Relaxed structures from a DFT study of a free-standing 0.72 nm thick (100) film of Nb3Al (Pm-3n); 5 atomic layers, both faces Al/Nb-terminated

They can include metastable forms, forms that only their symmetry keeps from distorting, and reference structures, such as a clean host or a free molecule. Many lattices were held, and may come from another functional.

A bulk crystal (Nb3Al), relaxed in r2SCAN with the lattice free:
{"group": "Pm-3n", "cell": {"a": 5.205}, "sites": [["Al", "2a", 0, 0, 0], ["Nb", "6c", 0, 0.5, 0.25]]}

A bulk crystal (Nb3Al), relaxed in PBEsol with the lattice free:
{"group": "Pm-3n", "cell": {"a": 5.162}, "sites": [["Al", "2a", 0, 0, 0], ["Nb", "6c", 0, 0.5, 0.25]]}

A bulk crystal (Nb3Al), relaxed in RPBE with the lattice free:
{"group": "Pm-3n", "cell": {"a": 5.243}, "sites": [["Al", "2a", 0, 0, 0], ["Nb", "6c", 0, 0.5, 0.25]]}

A film (3 Al and 8 Nb atoms), relaxed in PBEsol:
11
Lattice="5.2049 0 0 0 5.2049 0 0 0 20.2" pbc="T T F"
Al 0 0 7.557
Nb 2.602 1.314 7.695
Nb 2.602 3.891 7.695
Nb 0 2.602 8.682
Nb 1.311 0 10.1
Nb 3.894 0 10.1
Al 2.602 2.602 10.1
Nb 0 2.602 11.518
Nb 2.602 1.314 12.505
Nb 2.602 3.891 12.505
Al 0 0 12.643

A film (3 Al and 8 Nb atoms), relaxed in r2SCAN:
11
Lattice="5.2049 0 0 0 5.2049 0 0 0 20.2" pbc="T T F"
Al 0 0 7.544
Nb 2.602 1.326 7.648
Nb 2.602 3.879 7.648
Nb 0 2.602 8.666
Nb 1.305 0 10.1
Nb 3.9 0 10.1
Al 2.602 2.602 10.1
Nb 0 2.602 11.534
Nb 2.602 1.326 12.552
Nb 2.602 3.879 12.552
Al 0 0 12.656

A film (3 Al and 8 Nb atoms, net moment 0.6 μB), relaxed in r2SCAN:
11
Lattice="5.2049 0 0 0 5.2049 0 0 0 20.2" pbc="T T F"
Al 0 0 7.544
Nb 2.602 1.327 7.646
Nb 2.602 3.878 7.646
Nb 0 2.602 8.668
Nb 1.304 0 10.1
Nb 3.901 0 10.1
Al 2.602 2.602 10.1
Nb 0 2.602 11.532
Nb 2.602 1.327 12.554
Nb 2.602 3.878 12.554
Al 0 0 12.656
